With MACE-MPA-0 (machine-learned potential), we obtain for HfTiSi4 [Amm2, no. 38] (remark: without LO-TO splitting) a highest phonon wavenumber at q = 0 (without LO–TO splitting) of 408 cm-1.
Calculations on Y2ScAlN4 [R-3m, no. 166] with SevenNet-0 (machine-learned potential) (remark: without LO-TO splitting) yield a highest phonon wavenumber at q = 0 (without LO–TO splitting) of 640 cm-1.
With WC, we obtain for InBP2 [R3m, no. 160] (remark: without LO-TO splitting) a highest phonon wavenumber at q = 0 (without LO–TO splitting) of 721 cm-1.
Calculations on NaLiCl2 [P4/mmm] with GGA-PBEsol (remark: without LO-TO splitting) yield a highest phonon wavenumber at q = 0 (without LO–TO splitting) of 248 cm-1.
With GGA-PBE, we obtain for ScInN2 [R-3m, no. 166] (remark: without LO-TO splitting) a highest phonon wavenumber at q = 0 (without LO–TO splitting) of 564 cm-1.
Calculations on ZrTiSi2 [Pmc21] with PET-OMat-S (machine-learned potential) (remark: without LO-TO splitting) yield a highest phonon wavenumber at q = 0 (without LO–TO splitting) of 416 cm-1.
With PET-OMat-S (machine-learned potential), we obtain for PtNi2CuAl6 [P3m1] (remark: without LO-TO splitting) a highest phonon wavenumber at q = 0 (without LO–TO splitting) of 370 cm-1.
Calculations on NiCuAl3 [P3m1, no. 156] with MACE-MPA-0 (machine-learned potential) (remark: without LO-TO splitting) yield a highest phonon wavenumber at q = 0 (without LO–TO splitting) of 363 cm-1.
Calculations on HfZrN2 [C2/m, no. 12] with GGA-PBE (remark: without LO-TO splitting) yield a highest phonon wavenumber at q = 0 (without LO–TO splitting) of 508 cm-1.
With MACE-MPA-0 (machine-learned potential), we obtain for InCu3O2 [P2, no. 3] (remark: without LO-TO splitting) a highest phonon wavenumber at q = 0 (without LO–TO splitting) of 620 cm-1.
Calculations on RhCoPt2 [C2/m, no. 12] with MACE-MPA-0 (machine-learned potential) (remark: without LO-TO splitting) yield a highest phonon wavenumber at q = 0 (without LO–TO splitting) of 201 cm-1.
With GGA-PBE, we obtain for Sb4Se3Te3 [C2/m, no. 12] (remark: without LO-TO splitting) a highest phonon wavenumber at q = 0 (without LO–TO splitting) of 183 cm-1.